Relaxed structures from a DFT study of NH2 adsorbed on Ir(111) precovered with 1.9 (Cp) per nm²

They can include metastable forms and reference structures, such as a clean host or a free molecule. Learned potentials proposed many of the starting structures, and made any amorphous part.

A slab (C15H17Ir150N), relaxed in rev-vdW-DF2 with the first 100 atoms held:
183
Lattice="13.643 0 0 -6.8215 11.8152 0 0 0 27.5" pbc="T T F"
Ir 1.364 0.788 6
Ir 4.093 0.788 6
Ir 6.821 0.788 6
Ir 9.55 0.788 6
Ir 12.279 0.788 6
Ir 0 3.151 6
Ir 2.729 3.151 6
Ir 5.457 3.151 6
Ir 8.186 3.151 6
Ir 10.914 3.151 6
Ir -1.364 5.514 6
Ir 1.364 5.514 6
Ir 4.093 5.514 6
Ir 6.822 5.514 6
Ir 9.55 5.514 6
Ir -2.729 7.877 6
Ir 0 7.877 6
Ir 2.729 7.877 6
Ir 5.457 7.877 6
Ir 8.186 7.877 6
Ir -4.093 10.24 6
Ir -1.364 10.24 6
Ir 1.364 10.24 6
Ir 4.093 10.24 6
Ir 6.822 10.24 6
Ir 0 0 8.228
Ir 2.729 0 8.228
Ir 5.457 0 8.228
Ir 8.186 0 8.228
Ir 10.914 0 8.228
Ir -1.364 2.363 8.228
Ir 1.364 2.363 8.228
Ir 4.093 2.363 8.228
Ir 6.822 2.363 8.228
Ir 9.55 2.363 8.228
Ir -2.729 4.726 8.228
Ir 0 4.726 8.228
Ir 2.729 4.726 8.228
Ir 5.457 4.726 8.228
Ir 8.186 4.726 8.228
Ir -4.093 7.089 8.228
Ir -1.364 7.089 8.228
Ir 1.364 7.089 8.228
Ir 4.093 7.089 8.228
Ir 6.821 7.089 8.228
Ir -5.457 9.452 8.228
Ir -2.729 9.452 8.228
Ir 0 9.452 8.228
Ir 2.729 9.452 8.228
Ir 5.457 9.452 8.228
Ir 0 1.575 10.456
Ir 2.729 1.575 10.456
Ir 5.457 1.575 10.456
Ir 8.186 1.575 10.456
Ir 10.914 1.575 10.456
Ir -1.364 3.938 10.456
Ir 1.364 3.938 10.456
Ir 4.093 3.938 10.456
Ir 6.822 3.938 10.456
Ir 9.55 3.938 10.456
Ir -2.729 6.301 10.456
Ir 0 6.301 10.456
Ir 2.729 6.301 10.456
Ir 5.457 6.301 10.456
Ir 8.186 6.301 10.456
Ir -4.093 8.665 10.456
Ir -1.364 8.665 10.456
Ir 1.364 8.665 10.456
Ir 4.093 8.665 10.456
Ir 6.821 8.665 10.456
Ir -5.457 11.027 10.456
Ir -2.729 11.027 10.456
Ir 0 11.027 10.456
Ir 2.729 11.027 10.456
Ir 5.457 11.027 10.456
Ir 1.364 0.788 12.684
Ir 4.093 0.788 12.684
Ir 6.821 0.788 12.684
Ir 9.55 0.788 12.684
Ir 12.279 0.788 12.684
Ir 0 3.151 12.684
Ir 2.729 3.151 12.684
Ir 5.457 3.151 12.684
Ir 8.186 3.151 12.684
Ir 10.914 3.151 12.684
Ir -1.364 5.514 12.684
Ir 1.364 5.514 12.684
Ir 4.093 5.514 12.684
Ir 6.822 5.514 12.684
Ir 9.55 5.514 12.684
Ir -2.729 7.877 12.684
Ir 0 7.877 12.684
Ir 2.729 7.877 12.684
Ir 5.457 7.877 12.684
Ir 8.186 7.877 12.684
Ir -4.093 10.24 12.684
Ir -1.364 10.24 12.684
Ir 1.364 10.24 12.684
Ir 4.093 10.24 12.684
Ir 6.822 10.24 12.684
Ir 0.002 0.002 14.899
Ir 2.735 0.015 14.916
Ir 10.916 0.006 14.898
Ir 12.269 2.348 14.934
Ir 1.363 2.361 14.914
Ir 4.085 2.351 14.912
Ir 6.839 2.351 14.924
Ir 9.55 2.362 14.889
Ir -2.721 4.729 14.881
Ir 0.018 4.72 14.916
Ir 2.72 4.712 14.904
Ir 5.456 4.734 14.908
Ir 8.179 4.745 14.894
Ir -1.362 7.108 14.905
Ir 1.362 7.099 14.908
Ir 4.103 7.07 14.91
Ir 6.821 7.085 14.909
Ir 9.54 7.082 14.906
Ir -2.719 9.441 14.915
Ir 0.003 9.444 14.913
Ir 2.718 9.43 14.895
Ir 5.464 9.445 14.902
Ir 8.18 9.451 14.901
Ir -1.358 11.806 14.898
Ir 1.362 11.812 14.909
Ir 4.105 3.944 17.047
Ir 6.819 3.91 17.043
Ir 9.569 4.001 17.04
Ir 4.08 8.665 17.047
Ir 2.768 10.975 17.018
Ir -0.031 1.553 17.134
Ir 5.484 1.566 17.07
Ir -1.399 3.963 17.055
Ir -2.731 6.293 17.066
Ir -0.01 6.279 17.05
Ir 2.731 6.295 17.061
Ir -4.083 8.674 17.051
Ir -5.46 11.002 17.057
Ir -2.739 11.036 17.055
Ir 0.003 11.046 17.143
Ir 5.454 11.026 17.075
Ir 8.191 1.606 17.171
Ir 10.886 1.584 17.177
Ir 6.816 8.699 17.153
Ir 2.745 1.55 17.28
Ir 1.353 3.96 17.27
Ir 5.434 6.29 17.28
Ir 8.206 6.306 17.283
Ir 1.388 8.647 17.287
Ir -1.391 8.662 17.279
N 9.539 1.55 18.79
C 0.465 1.849 19.188
C 6.812 8.108 19.198
C 0.01 10.473 19.195
C 1.843 1.275 19.275
C 2.812 2.337 19.318
C 0.663 3.33 19.266
C 2.069 3.629 19.314
C 6.076 5.826 19.32
C 7.566 5.833 19.322
C 5.63 7.192 19.276
C 8.001 7.203 19.28
C -0.755 8.199 19.318
C 0.736 8.186 19.319
C -1.182 9.572 19.275
C 1.188 9.552 19.279
H 9.546 0.706 19.369
H 9.549 2.388 19.379
H 2.02 0.275 19.674
H -0.112 3.987 19.664
H 4.674 7.532 19.678
H 8.954 7.549 19.682
H -2.136 9.923 19.673
H 2.146 9.878 19.688
H -0.312 1.405 19.822
H 3.804 2.246 19.761
H 2.491 4.532 19.759
H 5.511 5.005 19.763
H 8.142 5.02 19.764
H -1.334 7.386 19.759
H 1.298 7.366 19.767
H 6.806 8.998 19.839
H 0.011 11.366 19.833

A slab (C15H17Ir150N), relaxed in rev-vdW-DF2 with the first 100 atoms held:
183
Lattice="13.643 0 0 -6.8215 11.8152 0 0 0 27.5" pbc="T T F"
Ir 1.364 0.788 6
Ir 4.093 0.788 6
Ir 6.821 0.788 6
Ir 9.55 0.788 6
Ir 12.279 0.788 6
Ir 0 3.151 6
Ir 2.729 3.151 6
Ir 5.457 3.151 6
Ir 8.186 3.151 6
Ir 10.914 3.151 6
Ir -1.364 5.514 6
Ir 1.364 5.514 6
Ir 4.093 5.514 6
Ir 6.822 5.514 6
Ir 9.55 5.514 6
Ir -2.729 7.877 6
Ir 0 7.877 6
Ir 2.729 7.877 6
Ir 5.457 7.877 6
Ir 8.186 7.877 6
Ir -4.093 10.24 6
Ir -1.364 10.24 6
Ir 1.364 10.24 6
Ir 4.093 10.24 6
Ir 6.822 10.24 6
Ir 0 0 8.228
Ir 2.729 0 8.228
Ir 5.457 0 8.228
Ir 8.186 0 8.228
Ir 10.914 0 8.228
Ir -1.364 2.363 8.228
Ir 1.364 2.363 8.228
Ir 4.093 2.363 8.228
Ir 6.822 2.363 8.228
Ir 9.55 2.363 8.228
Ir -2.729 4.726 8.228
Ir 0 4.726 8.228
Ir 2.729 4.726 8.228
Ir 5.457 4.726 8.228
Ir 8.186 4.726 8.228
Ir -4.093 7.089 8.228
Ir -1.364 7.089 8.228
Ir 1.364 7.089 8.228
Ir 4.093 7.089 8.228
Ir 6.821 7.089 8.228
Ir -5.457 9.452 8.228
Ir -2.729 9.452 8.228
Ir 0 9.452 8.228
Ir 2.729 9.452 8.228
Ir 5.457 9.452 8.228
Ir 0 1.575 10.456
Ir 2.729 1.575 10.456
Ir 5.457 1.575 10.456
Ir 8.186 1.575 10.456
Ir 10.914 1.575 10.456
Ir -1.364 3.938 10.456
Ir 1.364 3.938 10.456
Ir 4.093 3.938 10.456
Ir 6.822 3.938 10.456
Ir 9.55 3.938 10.456
Ir -2.729 6.301 10.456
Ir 0 6.301 10.456
Ir 2.729 6.301 10.456
Ir 5.457 6.301 10.456
Ir 8.186 6.301 10.456
Ir -4.093 8.665 10.456
Ir -1.364 8.665 10.456
Ir 1.364 8.665 10.456
Ir 4.093 8.665 10.456
Ir 6.821 8.665 10.456
Ir -5.457 11.027 10.456
Ir -2.729 11.027 10.456
Ir 0 11.027 10.456
Ir 2.729 11.027 10.456
Ir 5.457 11.027 10.456
Ir 1.364 0.788 12.684
Ir 4.093 0.788 12.684
Ir 6.821 0.788 12.684
Ir 9.55 0.788 12.684
Ir 12.279 0.788 12.684
Ir 0 3.151 12.684
Ir 2.729 3.151 12.684
Ir 5.457 3.151 12.684
Ir 8.186 3.151 12.684
Ir 10.914 3.151 12.684
Ir -1.364 5.514 12.684
Ir 1.364 5.514 12.684
Ir 4.093 5.514 12.684
Ir 6.822 5.514 12.684
Ir 9.55 5.514 12.684
Ir -2.729 7.877 12.684
Ir 0 7.877 12.684
Ir 2.729 7.877 12.684
Ir 5.457 7.877 12.684
Ir 8.186 7.877 12.684
Ir -4.093 10.24 12.684
Ir -1.364 10.24 12.684
Ir 1.364 10.24 12.684
Ir 4.093 10.24 12.684
Ir 6.822 10.24 12.684
Ir 0.004 0.02 14.901
Ir 2.723 0.022 14.894
Ir 4.092 2.346 14.944
Ir -1.342 2.36 14.911
Ir 1.37 2.366 14.914
Ir 6.812 2.358 14.901
Ir 9.56 2.369 14.873
Ir -2.719 4.747 14.91
Ir 0.012 4.733 14.917
Ir 2.728 4.725 14.925
Ir 5.455 4.739 14.916
Ir 8.189 4.731 14.883
Ir -4.074 7.08 14.903
Ir -1.36 7.092 14.914
Ir 1.364 7.087 14.925
Ir 4.091 7.089 14.915
Ir 6.802 7.079 14.902
Ir -2.71 9.436 14.895
Ir 2.739 9.445 14.917
Ir 5.441 9.441 14.902
Ir -0.013 9.462 14.944
Ir 8.181 9.451 14.9
Ir -1.37 11.81 14.887
Ir 1.354 11.808 14.903
Ir 4.101 11.812 14.883
Ir 8.252 1.616 17.047
Ir -1.393 3.922 17.037
Ir 4.139 3.914 17.047
Ir -4.128 8.675 17.041
Ir 1.365 8.713 17.045
Ir 6.848 8.679 17.042
Ir -5.465 10.992 17.043
Ir -2.774 11.002 17.031
Ir 10.902 1.569 17.065
Ir 1.363 3.944 17.138
Ir 6.851 3.938 17.075
Ir 9.539 3.931 17.067
Ir 0.004 6.298 17.137
Ir 2.727 6.302 17.141
Ir 8.183 6.277 17.058
Ir 5.433 11.041 17.064
Ir 2.743 11.057 17.074
Ir 5.476 1.557 17.157
Ir -0.005 11.059 17.166
Ir -0.038 1.566 17.276
Ir 2.749 1.56 17.282
Ir -2.76 6.277 17.275
Ir 5.485 6.282 17.28
Ir -1.367 8.693 17.282
Ir 4.086 8.703 17.278
N 6.171 0.418 18.79
C 1.358 3.365 19.191
C -0.503 6.584 19.189
C 3.227 6.593 19.193
C 0.598 1.089 19.312
C 2.087 1.08 19.313
C 2.538 2.446 19.275
C 0.166 2.46 19.271
C -1.881 6.004 19.27
C 4.609 6.021 19.276
C -2.853 7.063 19.31
C 5.575 7.086 19.312
C -0.708 8.066 19.272
C 3.424 8.076 19.275
C -2.117 8.358 19.311
C 4.83 8.377 19.311
H 5.442 0 19.376
H 6.902 0.842 19.369
H -0.788 2.8 19.677
H 3.494 2.776 19.686
H -2.063 5.008 19.675
H 4.796 5.028 19.688
H 0.056 8.727 19.686
H 2.659 8.736 19.687
H 0.021 0.275 19.752
H 2.645 0.256 19.76
H 1.361 4.243 19.849
H 0.26 6.149 19.846
H -3.846 6.97 19.752
H 6.568 7.001 19.752
H -2.552 9.252 19.76
H 5.255 9.28 19.75
H 2.466 6.154 19.851

A slab (C15H17Ir150N), relaxed in rev-vdW-DF2 with the first 100 atoms held:
183
Lattice="13.643 0 0 -6.8215 11.8152 0 0 0 27.5" pbc="T T F"
Ir 1.364 0.788 6
Ir 4.093 0.788 6
Ir 6.821 0.788 6
Ir 9.55 0.788 6
Ir 12.279 0.788 6
Ir 0 3.151 6
Ir 2.729 3.151 6
Ir 5.457 3.151 6
Ir 8.186 3.151 6
Ir 10.914 3.151 6
Ir -1.364 5.514 6
Ir 1.364 5.514 6
Ir 4.093 5.514 6
Ir 6.822 5.514 6
Ir 9.55 5.514 6
Ir -2.729 7.877 6
Ir 0 7.877 6
Ir 2.729 7.877 6
Ir 5.457 7.877 6
Ir 8.186 7.877 6
Ir -4.093 10.24 6
Ir -1.364 10.24 6
Ir 1.364 10.24 6
Ir 4.093 10.24 6
Ir 6.822 10.24 6
Ir 0 0 8.228
Ir 2.729 0 8.228
Ir 5.457 0 8.228
Ir 8.186 0 8.228
Ir 10.914 0 8.228
Ir -1.364 2.363 8.228
Ir 1.364 2.363 8.228
Ir 4.093 2.363 8.228
Ir 6.822 2.363 8.228
Ir 9.55 2.363 8.228
Ir -2.729 4.726 8.228
Ir 0 4.726 8.228
Ir 2.729 4.726 8.228
Ir 5.457 4.726 8.228
Ir 8.186 4.726 8.228
Ir -4.093 7.089 8.228
Ir -1.364 7.089 8.228
Ir 1.364 7.089 8.228
Ir 4.093 7.089 8.228
Ir 6.821 7.089 8.228
Ir -5.457 9.452 8.228
Ir -2.729 9.452 8.228
Ir 0 9.452 8.228
Ir 2.729 9.452 8.228
Ir 5.457 9.452 8.228
Ir 0 1.575 10.456
Ir 2.729 1.575 10.456
Ir 5.457 1.575 10.456
Ir 8.186 1.575 10.456
Ir 10.914 1.575 10.456
Ir -1.364 3.938 10.456
Ir 1.364 3.938 10.456
Ir 4.093 3.938 10.456
Ir 6.822 3.938 10.456
Ir 9.55 3.938 10.456
Ir -2.729 6.301 10.456
Ir 0 6.301 10.456
Ir 2.729 6.301 10.456
Ir 5.457 6.301 10.456
Ir 8.186 6.301 10.456
Ir -4.093 8.665 10.456
Ir -1.364 8.665 10.456
Ir 1.364 8.665 10.456
Ir 4.093 8.665 10.456
Ir 6.821 8.665 10.456
Ir -5.457 11.027 10.456
Ir -2.729 11.027 10.456
Ir 0 11.027 10.456
Ir 2.729 11.027 10.456
Ir 5.457 11.027 10.456
Ir 1.364 0.788 12.684
Ir 4.093 0.788 12.684
Ir 6.821 0.788 12.684
Ir 9.55 0.788 12.684
Ir 12.279 0.788 12.684
Ir 0 3.151 12.684
Ir 2.729 3.151 12.684
Ir 5.457 3.151 12.684
Ir 8.186 3.151 12.684
Ir 10.914 3.151 12.684
Ir -1.364 5.514 12.684
Ir 1.364 5.514 12.684
Ir 4.093 5.514 12.684
Ir 6.822 5.514 12.684
Ir 9.55 5.514 12.684
Ir -2.729 7.877 12.684
Ir 0 7.877 12.684
Ir 2.729 7.877 12.684
Ir 5.457 7.877 12.684
Ir 8.186 7.877 12.684
Ir -4.093 10.24 12.684
Ir -1.364 10.24 12.684
Ir 1.364 10.24 12.684
Ir 4.093 10.24 12.684
Ir 6.822 10.24 12.684
Ir 0.001 0.007 14.901
Ir 2.731 0.014 14.908
Ir 10.917 0.006 14.897
Ir 4.087 2.346 14.92
Ir 1.361 2.355 14.914
Ir 6.84 2.352 14.923
Ir 9.549 2.363 14.89
Ir -2.72 4.728 14.882
Ir 0.005 4.717 14.904
Ir 2.727 4.715 14.898
Ir 5.451 4.736 14.916
Ir 8.177 4.737 14.89
Ir -1.362 7.107 14.904
Ir 1.363 7.1 14.909
Ir 4.105 7.074 14.903
Ir 6.817 7.09 14.907
Ir 9.545 7.091 14.891
Ir -2.719 9.441 14.917
Ir 0.001 9.445 14.912
Ir 2.719 9.428 14.899
Ir 5.473 9.441 14.91
Ir 8.17 9.454 14.918
Ir -1.358 11.808 14.898
Ir 1.36 11.814 14.907
Ir 12.275 2.335 14.954
Ir 9.556 4.006 17.043
Ir -0.009 6.268 17.047
Ir 4.077 8.663 17.04
Ir -5.46 11.016 17.05
Ir -2.735 11.038 17.049
Ir 2.765 10.976 17.018
Ir 5.481 1.566 17.075
Ir 4.106 3.944 17.061
Ir 6.825 3.913 17.052
Ir -1.401 3.967 17.055
Ir 1.362 3.967 17.145
Ir -2.738 6.295 17.067
Ir 2.729 6.281 17.06
Ir 8.205 6.295 17.146
Ir -4.084 8.676 17.052
Ir 0.002 11.043 17.144
Ir 5.441 11.034 17.066
Ir 8.186 1.606 17.177
Ir 10.869 1.58 17.168
Ir -0.036 1.573 17.266
Ir 2.76 1.571 17.282
Ir 5.442 6.274 17.282
Ir 1.388 8.643 17.28
Ir -1.396 8.661 17.276
Ir 6.821 8.696 17.279
N 9.529 1.556 18.797
C 1.361 3.376 19.192
C 7.706 6.588 19.195
C 0.011 10.465 19.195
C 0.621 1.097 19.315
C 2.11 1.1 19.319
C 0.177 2.463 19.268
C 2.548 2.469 19.275
C 6.328 6.009 19.278
C 5.359 7.071 19.318
C 7.506 8.068 19.274
C -0.755 8.191 19.312
C 0.736 8.178 19.31
C 6.099 8.366 19.315
C 1.189 9.544 19.274
C -1.182 9.564 19.275
H 9.53 0.717 19.382
H 9.529 2.4 19.377
H -0.781 2.804 19.662
H 3.503 2.813 19.677
H 6.154 5.01 19.679
H 8.28 8.726 19.675
H -2.135 9.914 19.676
H 2.147 9.869 19.683
H 0.046 0.279 19.752
H 2.683 0.284 19.762
H 1.356 4.263 19.838
H 8.483 6.145 19.83
H 4.367 6.981 19.763
H -1.333 7.377 19.751
H 1.298 7.355 19.755
H 5.673 9.268 19.757
H 0.013 11.357 19.835

A slab (C15H17Ir150N), relaxed in rev-vdW-DF2 with the first 100 atoms held:
183
Lattice="13.643 0 0 -6.8215 11.8152 0 0 0 27.5" pbc="T T F"
Ir 1.364 0.788 6
Ir 4.093 0.788 6
Ir 6.821 0.788 6
Ir 9.55 0.788 6
Ir 12.279 0.788 6
Ir 0 3.151 6
Ir 2.729 3.151 6
Ir 5.457 3.151 6
Ir 8.186 3.151 6
Ir 10.914 3.151 6
Ir -1.364 5.514 6
Ir 1.364 5.514 6
Ir 4.093 5.514 6
Ir 6.822 5.514 6
Ir 9.55 5.514 6
Ir -2.729 7.877 6
Ir 0 7.877 6
Ir 2.729 7.877 6
Ir 5.457 7.877 6
Ir 8.186 7.877 6
Ir -4.093 10.24 6
Ir -1.364 10.24 6
Ir 1.364 10.24 6
Ir 4.093 10.24 6
Ir 6.822 10.24 6
Ir 0 0 8.228
Ir 2.729 0 8.228
Ir 5.457 0 8.228
Ir 8.186 0 8.228
Ir 10.914 0 8.228
Ir -1.364 2.363 8.228
Ir 1.364 2.363 8.228
Ir 4.093 2.363 8.228
Ir 6.822 2.363 8.228
Ir 9.55 2.363 8.228
Ir -2.729 4.726 8.228
Ir 0 4.726 8.228
Ir 2.729 4.726 8.228
Ir 5.457 4.726 8.228
Ir 8.186 4.726 8.228
Ir -4.093 7.089 8.228
Ir -1.364 7.089 8.228
Ir 1.364 7.089 8.228
Ir 4.093 7.089 8.228
Ir 6.821 7.089 8.228
Ir -5.457 9.452 8.228
Ir -2.729 9.452 8.228
Ir 0 9.452 8.228
Ir 2.729 9.452 8.228
Ir 5.457 9.452 8.228
Ir 0 1.575 10.456
Ir 2.729 1.575 10.456
Ir 5.457 1.575 10.456
Ir 8.186 1.575 10.456
Ir 10.914 1.575 10.456
Ir -1.364 3.938 10.456
Ir 1.364 3.938 10.456
Ir 4.093 3.938 10.456
Ir 6.822 3.938 10.456
Ir 9.55 3.938 10.456
Ir -2.729 6.301 10.456
Ir 0 6.301 10.456
Ir 2.729 6.301 10.456
Ir 5.457 6.301 10.456
Ir 8.186 6.301 10.456
Ir -4.093 8.665 10.456
Ir -1.364 8.665 10.456
Ir 1.364 8.665 10.456
Ir 4.093 8.665 10.456
Ir 6.821 8.665 10.456
Ir -5.457 11.027 10.456
Ir -2.729 11.027 10.456
Ir 0 11.027 10.456
Ir 2.729 11.027 10.456
Ir 5.457 11.027 10.456
Ir 1.364 0.788 12.684
Ir 4.093 0.788 12.684
Ir 6.821 0.788 12.684
Ir 9.55 0.788 12.684
Ir 12.279 0.788 12.684
Ir 0 3.151 12.684
Ir 2.729 3.151 12.684
Ir 5.457 3.151 12.684
Ir 8.186 3.151 12.684
Ir 10.914 3.151 12.684
Ir -1.364 5.514 12.684
Ir 1.364 5.514 12.684
Ir 4.093 5.514 12.684
Ir 6.822 5.514 12.684
Ir 9.55 5.514 12.684
Ir -2.729 7.877 12.684
Ir 0 7.877 12.684
Ir 2.729 7.877 12.684
Ir 5.457 7.877 12.684
Ir 8.186 7.877 12.684
Ir -4.093 10.24 12.684
Ir -1.364 10.24 12.684
Ir 1.364 10.24 12.684
Ir 4.093 10.24 12.684
Ir 6.822 10.24 12.684
Ir -0.003 0.011 14.913
Ir 2.743 0.007 14.929
Ir 8.181 0.003 14.902
Ir 10.923 0.005 14.892
Ir 12.285 2.341 14.946
Ir 1.36 2.363 14.916
Ir 4.087 2.356 14.907
Ir 6.835 2.351 14.921
Ir 9.552 2.363 14.884
Ir -2.716 4.73 14.889
Ir 0.019 4.709 14.907
Ir 2.721 4.724 14.928
Ir 5.456 4.737 14.912
Ir 8.177 4.733 14.876
Ir -4.091 7.105 14.895
Ir -1.355 7.106 14.911
Ir 1.37 7.077 14.895
Ir 4.096 7.086 14.912
Ir 6.805 7.082 14.902
Ir -0.013 9.442 14.91
Ir 2.744 9.437 14.897
Ir 5.446 9.442 14.906
Ir -5.454 9.456 14.904
Ir -2.724 9.455 14.911
Ir -1.378 11.805 14.906
Ir 4.131 3.918 17.042
Ir -1.399 3.963 17.049
Ir 9.547 4.008 17.042
Ir 1.356 8.662 17.043
Ir 6.84 8.68 17.044
Ir -5.49 11.009 17.039
Ir 2.722 10.983 17.033
Ir 2.75 1.58 17.143
Ir 5.481 1.584 17.072
Ir 10.867 1.584 17.143
Ir 6.84 3.936 17.073
Ir -2.728 6.274 17.054
Ir 0.004 6.304 17.063
Ir 2.715 6.308 17.142
Ir 8.193 6.289 17.066
Ir -4.118 8.647 17.142
Ir 0.027 11.043 17.052
Ir 5.439 11.031 17.073
Ir 8.192 1.595 17.185
Ir -0.042 1.553 17.283
Ir 1.358 3.956 17.274
Ir 5.488 6.277 17.279
Ir -1.339 8.639 17.274
Ir 4.087 8.691 17.278
Ir -2.725 11.038 17.267
N 9.546 1.562 18.793
C 2.233 1.855 19.193
C 3.229 6.594 19.194
C -3.593 8.92 19.189
C 0.854 1.278 19.276
C -0.115 2.341 19.317
C 2.03 3.333 19.268
C 0.625 3.634 19.313
C 4.612 6.019 19.274
C 5.578 7.084 19.311
C 3.429 8.074 19.277
C -2.213 8.35 19.271
C 4.835 8.375 19.312
C -1.25 9.418 19.315
C -3.399 10.4 19.265
C -1.996 10.707 19.311
H 9.538 0.718 19.373
H 9.534 2.405 19.375
H 0.661 0.284 19.682
H 2.801 3.982 19.682
H 4.808 5.027 19.685
H -2.031 7.35 19.667
H 2.658 8.731 19.683
H 5.26 9.281 19.744
H -4.172 11.046 19.678
H 3.009 1.431 19.844
H -1.107 2.249 19.759
H 0.199 4.537 19.753
H 2.457 6.164 19.847
H 6.572 6.993 19.75
H -4.362 8.475 19.833
H -0.255 9.333 19.752
H -1.575 11.613 19.75

A slab (C15H15Ir150), relaxed in rev-vdW-DF2 with the first 100 atoms held:
180
Lattice="13.643 0 0 -6.8215 11.8152 0 0 0 27.5" pbc="T T F"
Ir 1.364 0.788 6
Ir 4.093 0.788 6
Ir 6.821 0.788 6
Ir 9.55 0.788 6
Ir 12.279 0.788 6
Ir 0 3.151 6
Ir 2.729 3.151 6
Ir 5.457 3.151 6
Ir 8.186 3.151 6
Ir 10.914 3.151 6
Ir -1.364 5.514 6
Ir 1.364 5.514 6
Ir 4.093 5.514 6
Ir 6.822 5.514 6
Ir 9.55 5.514 6
Ir -2.729 7.877 6
Ir 0 7.877 6
Ir 2.729 7.877 6
Ir 5.457 7.877 6
Ir 8.186 7.877 6
Ir -4.093 10.24 6
Ir -1.364 10.24 6
Ir 1.364 10.24 6
Ir 4.093 10.24 6
Ir 6.822 10.24 6
Ir 0 0 8.228
Ir 2.729 0 8.228
Ir 5.457 0 8.228
Ir 8.186 0 8.228
Ir 10.914 0 8.228
Ir -1.364 2.363 8.228
Ir 1.364 2.363 8.228
Ir 4.093 2.363 8.228
Ir 6.822 2.363 8.228
Ir 9.55 2.363 8.228
Ir -2.729 4.726 8.228
Ir 0 4.726 8.228
Ir 2.729 4.726 8.228
Ir 5.457 4.726 8.228
Ir 8.186 4.726 8.228
Ir -4.093 7.089 8.228
Ir -1.364 7.089 8.228
Ir 1.364 7.089 8.228
Ir 4.093 7.089 8.228
Ir 6.821 7.089 8.228
Ir -5.457 9.452 8.228
Ir -2.729 9.452 8.228
Ir 0 9.452 8.228
Ir 2.729 9.452 8.228
Ir 5.457 9.452 8.228
Ir 0 1.575 10.456
Ir 2.729 1.575 10.456
Ir 5.457 1.575 10.456
Ir 8.186 1.575 10.456
Ir 10.914 1.575 10.456
Ir -1.364 3.938 10.456
Ir 1.364 3.938 10.456
Ir 4.093 3.938 10.456
Ir 6.822 3.938 10.456
Ir 9.55 3.938 10.456
Ir -2.729 6.301 10.456
Ir 0 6.301 10.456
Ir 2.729 6.301 10.456
Ir 5.457 6.301 10.456
Ir 8.186 6.301 10.456
Ir -4.093 8.665 10.456
Ir -1.364 8.665 10.456
Ir 1.364 8.665 10.456
Ir 4.093 8.665 10.456
Ir 6.821 8.665 10.456
Ir -5.457 11.027 10.456
Ir -2.729 11.027 10.456
Ir 0 11.027 10.456
Ir 2.729 11.027 10.456
Ir 5.457 11.027 10.456
Ir 1.364 0.788 12.684
Ir 4.093 0.788 12.684
Ir 6.821 0.788 12.684
Ir 9.55 0.788 12.684
Ir 12.279 0.788 12.684
Ir 0 3.151 12.684
Ir 2.729 3.151 12.684
Ir 5.457 3.151 12.684
Ir 8.186 3.151 12.684
Ir 10.914 3.151 12.684
Ir -1.364 5.514 12.684
Ir 1.364 5.514 12.684
Ir 4.093 5.514 12.684
Ir 6.822 5.514 12.684
Ir 9.55 5.514 12.684
Ir -2.729 7.877 12.684
Ir 0 7.877 12.684
Ir 2.729 7.877 12.684
Ir 5.457 7.877 12.684
Ir 8.186 7.877 12.684
Ir -4.093 10.24 12.684
Ir -1.364 10.24 12.684
Ir 1.364 10.24 12.684
Ir 4.093 10.24 12.684
Ir 6.822 10.24 12.684
Ir 0.003 0.018 14.904
Ir 2.727 0.02 14.904
Ir -1.348 2.357 14.917
Ir 1.364 2.364 14.915
Ir 4.076 2.356 14.916
Ir 6.818 2.365 14.892
Ir 9.554 2.365 14.891
Ir -2.725 4.742 14.915
Ir 0.007 4.73 14.921
Ir 2.724 4.729 14.92
Ir 5.454 4.744 14.916
Ir 8.188 4.731 14.885
Ir -4.075 7.08 14.905
Ir -1.364 7.089 14.914
Ir 1.364 7.081 14.921
Ir 4.092 7.089 14.916
Ir 6.803 7.081 14.904
Ir -2.712 9.441 14.905
Ir -0.012 9.441 14.916
Ir 2.742 9.441 14.917
Ir 5.443 9.441 14.903
Ir -5.459 9.453 14.906
Ir -1.368 11.811 14.885
Ir 1.364 11.811 14.892
Ir 4.1 11.811 14.884
Ir -1.4 3.917 17.04
Ir 4.131 3.917 17.043
Ir -4.123 8.682 17.044
Ir 1.364 8.706 17.041
Ir 6.852 8.682 17.047
Ir -5.457 10.992 17.047
Ir 5.48 1.564 17.072
Ir 8.184 1.577 17.09
Ir 10.889 1.562 17.073
Ir 1.363 3.942 17.138
Ir 6.842 3.925 17.072
Ir 9.526 3.921 17.076
Ir 0.002 6.3 17.137
Ir 2.725 6.301 17.138
Ir 8.184 6.278 17.061
Ir -2.709 11.041 17.061
Ir 5.436 11.04 17.067
Ir 0.003 11.057 17.076
Ir 2.727 11.056 17.073
Ir -0.038 1.564 17.274
Ir 2.762 1.562 17.278
Ir -2.76 6.278 17.274
Ir 5.485 6.279 17.278
Ir -1.36 8.704 17.274
Ir 4.084 8.703 17.274
C 1.361 3.362 19.19
C -0.502 6.59 19.188
C 3.226 6.592 19.19
C 0.616 1.083 19.31
C 2.106 1.083 19.312
C 0.175 2.451 19.273
C 2.547 2.451 19.274
C -1.883 6.018 19.271
C 4.608 6.02 19.274
C -2.849 7.085 19.308
C 5.572 7.086 19.312
C -0.698 8.073 19.271
C 3.422 8.075 19.272
C -2.104 8.375 19.308
C 4.828 8.376 19.311
H -0.78 2.783 19.684
H 3.501 2.784 19.686
H -2.072 5.026 19.683
H 4.796 5.027 19.686
H 0.067 8.732 19.683
H 2.658 8.735 19.684
H 0.043 0.267 19.751
H 2.678 0.267 19.753
H 1.361 4.241 19.847
H 0.26 6.151 19.843
H 2.465 6.153 19.848
H -3.841 6.996 19.751
H 6.565 6.998 19.754
H -2.524 9.278 19.751
H 5.249 9.28 19.751
